formula; symmetry; functional; remark; mixing energy relative to Ge₃NO₄F₃ and Ge₃AsO₄F₃ in the R3 structure [meV/atom]
Ge6AsNO8F6; R3; SCAN; doubtful: it includes the strain energy of another functional's geometry; 7.141